{"formula": "OH on suspended monolayer hexagonal BN", "case": "coverage 0.74 per nm², intact", "xc": "r2SCAN+rVV10", "shortest interfacial O-B bond, adsorbate O to substrate B [Å]": 1.53, "largest O-H bond length change upon adsorption [Å]": -0.007}